B₂C₂Sc (space group I4/mcm, no. 140) by PET-MAD-S 1.6 (machine-learned potential) -> c44 56.52 GPa, polycrystalline Poisson's ratio ν (Hill average) 0.255, polycrystalline longitudinal sound velocity 9.800 km s⁻¹, shear sound speed (polycrystalline) 5.618 km s⁻¹, Debye temperature from elastic constants 889.3 K
PdPt₄ (space group R3̄m, no. 166) by EAM (force field) -> c44 56.58 GPa, polycrystalline Poisson's ratio ν (Hill average) 0.393, polycrystalline longitudinal sound velocity 4.269 km s⁻¹, shear sound speed (polycrystalline) 1.794 km s⁻¹, Debye temperature from elastic constants 245.2 K
As₅In₇Sb₂ (space group I4̄m2, no. 119) by PBEsol -> c44 31.08 GPa, polycrystalline Poisson's ratio ν (Hill average) 0.299, hardness (Vickers, empirical estimate) 3.584 GPa, polycrystalline longitudinal sound velocity 3.837 km s⁻¹, shear sound speed (polycrystalline) 2.054 km s⁻¹, Debye temperature from elastic constants 219.9 K
Ge₂Sr (space group R3̄m, no. 166) by MACE-MPA-0 (machine-learned potential) -> c44 28.62 GPa, polycrystalline Poisson's ratio ν (Hill average) 0.247, polycrystalline longitudinal sound velocity 4.231 km s⁻¹, shear sound speed (polycrystalline) 2.451 km s⁻¹, Debye temperature from elastic constants 271.0 K
RhPtGe (space group F-43m) by HSE06 -> c44 53.43 GPa, polycrystalline Poisson's ratio ν (Hill average) 0.348, polycrystalline longitudinal sound velocity 4.840 km s⁻¹, shear sound speed (polycrystalline) 2.338 km s⁻¹, Debye temperature from elastic constants 312.5 K
AlInLa₆Zn₄ (space group I4/mmm, no. 139) by SevenNet-l3i5 (machine-learned potential) -> c44 28.00 GPa, polycrystalline Poisson's ratio ν (Hill average) 0.353, polycrystalline longitudinal sound velocity 3.324 km s⁻¹, shear sound speed (polycrystalline) 1.584 km s⁻¹, Debye temperature from elastic constants 175.8 K
Hg₆MgSe₅Te₂ (space group R3m, no. 160) by MACE-MPA-0 (machine-learned potential) -> c44 12.23 GPa, polycrystalline Poisson's ratio ν (Hill average) 0.338, polycrystalline longitudinal sound velocity 2.881 km s⁻¹, shear sound speed (polycrystalline) 1.427 km s⁻¹, Debye temperature from elastic constants 149.4 K
Sc₂Zn₆Zr (space group P6/mmm, no. 191) by MACE-MPA-0 (machine-learned potential) -> c44 46.89 GPa, polycrystalline Poisson's ratio ν (Hill average) 0.224, polycrystalline longitudinal sound velocity 4.926 km s⁻¹, shear sound speed (polycrystalline) 2.938 km s⁻¹, Debye temperature from elastic constants 373.6 K
CuNbRh₂ (space group P4/mmm, no. 123) by SevenNet-0 (machine-learned potential) -> c44 58.06 GPa, polycrystalline Poisson's ratio ν (Hill average) 0.398, polycrystalline longitudinal sound velocity 5.312 km s⁻¹, shear sound speed (polycrystalline) 2.189 km s⁻¹, Debye temperature from elastic constants 301.3 K
Al₇Ba₂Zn (space group P4̄m2, no. 115) by PBEsol -> c44 40.92 GPa, polycrystalline Poisson's ratio ν (Hill average) 0.234, polycrystalline longitudinal sound velocity 5.163 km s⁻¹, shear sound speed (polycrystalline) 3.043 km s⁻¹, Debye temperature from elastic constants 355.0 K
Hg₃S₂Te₂Zn (space group R3m, no. 160) by Stillinger-Weber (force field) -> c44 18.01 GPa, polycrystalline Poisson's ratio ν (Hill average) 0.350, polycrystalline longitudinal sound velocity 3.279 km s⁻¹, shear sound speed (polycrystalline) 1.576 km s⁻¹, Debye temperature from elastic constants 174.2 K
Co₄Mn₃Si (space group I4/mmm, no. 139) by PET-OMat-S (machine-learned potential) -> c44 138.8 GPa, polycrystalline Poisson's ratio ν (Hill average) 0.293, polycrystalline longitudinal sound velocity 6.658 km s⁻¹, shear sound speed (polycrystalline) 3.600 km s⁻¹, Debye temperature from elastic constants 532.2 K
BaIKSe (space group P4/mmm, no. 123) by PET-OMAD-S (machine-learned potential) -> c44 5.59 GPa, polycrystalline Poisson's ratio ν (Hill average) 0.268, polycrystalline longitudinal sound velocity 3.045 km s⁻¹, shear sound speed (polycrystalline) 1.714 km s⁻¹, Debye temperature from elastic constants 168.8 K
Bi₄CdGe₂Mg (space group I4̄, no. 82) by PET-OMat-S (machine-learned potential) -> c44 13.66 GPa, maximum zone-centre vibrational frequency of the computational cell 213.4 cm⁻¹, polycrystalline Poisson's ratio ν (Hill average) 0.354, polycrystalline longitudinal sound velocity 2.730 km s⁻¹, shear sound speed (polycrystalline) 1.298 km s⁻¹, Debye temperature from elastic constants 131.4 K
HfS₈Ti₂Zr (space group P3m1, no. 156) by MACE-MPA-0+D3(BJ) (machine-learned potential) -> c44 9.10 GPa, polycrystalline Poisson's ratio ν (Hill average) 0.246
Sc3ZrAs2 (space group P-4m2) by PET-MAD-S 1.6 (machine-learned potential) -> c44 44.73 GPa, polycrystalline Poisson's ratio ν (Hill average) 0.268, polycrystalline longitudinal sound velocity 5.261 km s⁻¹, shear sound speed (polycrystalline) 2.961 km s⁻¹, Debye temperature from elastic constants 361.1 K
HfTa2N (space group P4/nmm) by PET-OMat-S (machine-learned potential) -> c44 89.55 GPa, polycrystalline Poisson's ratio ν (Hill average) 0.321, polycrystalline longitudinal sound velocity 4.564 km s⁻¹, shear sound speed (polycrystalline) 2.341 km s⁻¹, Debye temperature from elastic constants 315.1 K
Sc₂Te (space group P4/nmm, no. 129) by MACE-MPA-0 (machine-learned potential) -> c44 30.72 GPa, polycrystalline Poisson's ratio ν (Hill average) 0.236, polycrystalline longitudinal sound velocity 4.184 km s⁻¹, shear sound speed (polycrystalline) 2.460 km s⁻¹, Debye temperature from elastic constants 273.5 K
Cd5SSe3Te (space group R3m) by SevenNet-l3i5 (machine-learned potential) -> c44 21.25 GPa, polycrystalline Poisson's ratio ν (Hill average) 0.358, polycrystalline longitudinal sound velocity 3.593 km s⁻¹, shear sound speed (polycrystalline) 1.690 km s⁻¹, Debye temperature from elastic constants 196.2 K
NbRuTa₂ (space group Fm3̄m, no. 225) by r2SCAN -> c44 75.84 GPa, polycrystalline Poisson's ratio ν (Hill average) 0.325, polycrystalline longitudinal sound velocity 5.071 km s⁻¹, shear sound speed (polycrystalline) 2.585 km s⁻¹, Debye temperature from elastic constants 337.9 K
Mg3Cd3S4Se2 (space group P4mm) by PET-OMat-S (machine-learned potential) -> c44 35.76 GPa, polycrystalline Poisson's ratio ν (Hill average) 0.263, polycrystalline longitudinal sound velocity 4.935 km s⁻¹, shear sound speed (polycrystalline) 2.800 km s⁻¹, Debye temperature from elastic constants 339.0 K
KNaS (space group P63/mmc) by MACE-MPA-0 (machine-learned potential) -> c44 16.97 GPa, polycrystalline Poisson's ratio ν (Hill average) 0.227, polycrystalline longitudinal sound velocity 4.717 km s⁻¹, shear sound speed (polycrystalline) 2.803 km s⁻¹, Debye temperature from elastic constants 310.5 K
Ag₄EuMg₂Sr₅ (space group I4/mmm, no. 139) by SevenNet-l3i5 (machine-learned potential) -> c44 12.34 GPa, polycrystalline Poisson's ratio ν (Hill average) 0.283, polycrystalline longitudinal sound velocity 2.992 km s⁻¹, shear sound speed (polycrystalline) 1.645 km s⁻¹, Debye temperature from elastic constants 170.4 K
AgCoMg₂ (space group P4/mmm, no. 123) by PET-OMAD-S (machine-learned potential) -> c44 63.91 GPa, polycrystalline Poisson's ratio ν (Hill average) 0.310, polycrystalline longitudinal sound velocity 4.698 km s⁻¹, shear sound speed (polycrystalline) 2.465 km s⁻¹, Debye temperature from elastic constants 330.2 K
ordered GaAs₀.₈Sb₀.₂ (space group I4̄m2, no. 119) by GFN1-xTB (tight binding) -> c44 32.30 GPa, polycrystalline Poisson's ratio ν (Hill average) 0.299, hardness (Vickers, empirical estimate) 3.941 GPa, polycrystalline longitudinal sound velocity 4.221 km s⁻¹, shear sound speed (polycrystalline) 2.261 km s⁻¹, Debye temperature from elastic constants 256.9 K
ordered InP₀.₇₅As₀.₂₅ (space group P3m1, no. 156) by GFN1-xTB (tight binding) -> c44 17.04 GPa, polycrystalline Poisson's ratio ν (Hill average) 0.344, hardness (Vickers, empirical estimate) 3.343 GPa, polycrystalline longitudinal sound velocity 4.395 km s⁻¹, shear sound speed (polycrystalline) 2.142 km s⁻¹, Debye temperature from elastic constants 238.9 K
Al₂As₇Ga₃In₂ (space group R3m, no. 160) by PBEsol -> c44 30.70 GPa, polycrystalline Poisson's ratio ν (Hill average) 0.270, hardness (Vickers, empirical estimate) 5.309 GPa, polycrystalline longitudinal sound velocity 4.738 km s⁻¹, shear sound speed (polycrystalline) 2.658 km s⁻¹, Debye temperature from elastic constants 304.3 K
B4AsBi3 (space group I-42m) by PET-OMAD-S (machine-learned potential) -> c44 69.82 GPa, maximum zone-centre vibrational frequency of the computational cell 599.1 cm⁻¹, polycrystalline Poisson's ratio ν (Hill average) 0.242, polycrystalline longitudinal sound velocity 4.353 km s⁻¹, shear sound speed (polycrystalline) 2.540 km s⁻¹, Debye temperature from elastic constants 318.2 K
MgBeGe2As4 (space group I-4) by PET-OMAD-S (machine-learned potential) -> c44 39.69 GPa, polycrystalline Poisson's ratio ν (Hill average) 0.287, polycrystalline longitudinal sound velocity 4.763 km s⁻¹, shear sound speed (polycrystalline) 2.603 km s⁻¹, Debye temperature from elastic constants 308.1 K
Cl₆Cu₂Ge (space group R3̄, no. 148) by rVV10 -> c44 4.99 GPa, polycrystalline Poisson's ratio ν (Hill average) 0.296
Sr2EuCaMg2 (space group I4/mmm) by MACE-MPA-0 (machine-learned potential) (remark: not the ground state) -> c44 17.35 GPa, polycrystalline Poisson's ratio ν (Hill average) 0.245, polycrystalline longitudinal sound velocity 3.125 km s⁻¹, shear sound speed (polycrystalline) 1.817 km s⁻¹, Debye temperature from elastic constants 176.7 K
InBiTe2 (space group R3m) by PET-MAD-S 1.6 (machine-learned potential) -> c44 18.70 GPa, polycrystalline Poisson's ratio ν (Hill average) 0.291, polycrystalline longitudinal sound velocity 2.679 km s⁻¹, shear sound speed (polycrystalline) 1.454 km s⁻¹, Debye temperature from elastic constants 147.9 K